Computed values

optB88-vdW//r2SCAN+rVV10 gives trichloro(cyclopentadienyl)hafnium adsorbed on a full inhibitor layer of acetic acid (bound by AcOH + NH2* → C2H3O2* + NH3; 4.3 per nm²), less one molecule per cell, on amorphous Si3N4 with 4.3 NH2 and 4.3 NH per 100 Å² of surface (1.16 nm² cell) (remark: not checked against measurements; one patch of a glass that a learned potential made; the slab has a lower form) an energy of molecular adsorption, with negative values meaning bound of -1.50 eV.
HSE06-D3(BJ)//r2SCAN+rVV10 gives Mo(C6H6)2 adsorbed on a full inhibitor layer of acetic acid (bound by AcOH + OH* → C2H3O2* + H2O; 3.4 per nm²) on a-SiO2 with a surface OH coverage of 4.1 per nm² (1.45 nm² cell) (remark: not checked against measurements; a structure isn't fully relaxed; one patch of a glass that a learned potential made; the slab has a lower form) an energy of molecular adsorption, with negative values meaning bound of -0.75 eV.
r2SCAN+rVV10 gives trimethylaluminium adsorbed on a full inhibitor layer of acetic acid (bound by AcOH → C2H3O2* + ½ H2; 7.4 per nm²), less one molecule per cell, on bare W(110) (1.48 nm² cell) (remark: not checked against measurements; a better pose may have been missed; the inhibitors move aside, over an unknown barrier) an energy of molecular adsorption, with negative values meaning bound of -0.44 eV.
rev-vdW-DF2//r2SCAN+rVV10 gives tricarbonyl(trimethylenemethane)ruthenium adsorbed on a full inhibitor layer of butylphosphonic acid (bound by BuPO3H2 → PC4H10O3* + ½ H2; 5.6 per nm²) on bare TiN(100) slab (1.78 nm² cell) (remark: not checked against measurements; its electronic state is in doubt) an energy of molecular adsorption, with negative values meaning bound of -0.31 eV.
ωB97M-V//r2SCAN+rVV10 gives octylphosphonic acid adsorbed on a-Al2O3 with a surface OH coverage of 7.2 per nm² (2.22 nm² cell) (remark: not checked against measurements; includes a surface proton's move; one patch of a glass that a learned potential made; the slab has a lower form) an energy of molecular adsorption, with negative values meaning bound of -2.87 eV.
r2SCAN+rVV10 gives bis(acetylacetonato)dicarbonylruthenium adsorbed on a full inhibitor layer of (dimethylamino)trimethylsilane (bound by SiMe3(NMe2) → SiC5H14N* + ½ H2; 1.9 per nm²), less one molecule per cell, on bare Ru(0001) (1.57 nm² cell) (remark: not checked against measurements) an energy of molecular adsorption, with negative values meaning bound of -2.77 eV.
ωB97M-V//r2SCAN+rVV10 predicts that tetrakis(dimethylamido)hafnium adsorbed on a full inhibitor layer of bis(dimethylamino)dimethylsilane (bound by SiMe2(NMe2)2 + H* → SiC4H12N* + C2H7N; 1.7 per nm²) on amorphous HfO2 with 6.7 OH per nm² (1.19 nm² cell) (remark: not checked against measurements; one patch of a glass that a learned potential made) has an energy of molecular adsorption, with negative values meaning bound of -1.04 eV.